DFT results

crystal & theory & result \\
\hline
cubic CdS(110) on an AlP(100) substrate & r2SCAN+rVV10 & shortest distance across 2.16 Å; interface dipole -1.02 eV \\
TiN(100) on a SrTiO$_3$(100) substrate & r2SCAN+rVV10 & shortest distance across 2.00 Å; interface dipole -1.09 eV \\
ZnWO$_4$(110) on a trigonal GeO$_2$(10$\bar{1}$1) substrate & r2SCAN+rVV10 & shortest distance across 1.74 Å \\
Cu(111) on a SrS(100) substrate & r2SCAN+rVV10 & shortest distance across 2.40 Å; interface dipole 2.38 eV \\
P63/mmc Zr2InN(0001) on Pm-3m KTaO3(100) & r2SCAN+rVV10 & shortest distance across 2.07 Å; interface dipole 2.64 eV \\
I4/mmm In(101) on P63mc ZnO(0001)A & r2SCAN+rVV10 & shortest distance across 2.17 Å; interface dipole 0.454 eV \\
Pt(100) on a WO$_3$(001) substrate & r2SCAN+rVV10 & shortest distance across 2.01 Å; interface dipole -0.824 eV \\
fcc Co(110) on a monoclinic HfO$_2$(10$\bar{1}$) substrate & r2SCAN+rVV10 & shortest distance across 1.87 Å; interface dipole 0.630 eV \\
Au(111) on a CaO$_2$H$_2$(0001) substrate & r2SCAN+rVV10 & shortest distance across 2.35 Å; interface dipole 0.924 eV \\
NdCd(111) on a ZnF$_2$(101) substrate, fit 2 & r2SCAN+rVV10 & shortest distance across 2.25 Å; interface dipole -1.80 eV \\
I4/mmm In(110) on R-3m B6O(01-12) & r2SCAN+rVV10 & shortest distance across 2.26 Å; interface dipole -0.734 eV \\
MoSi$_2$(110) on an AlSb(111)B substrate, fit 3 & r2SCAN+rVV10 & shortest distance across 2.36 Å; interface dipole 0.109 eV \\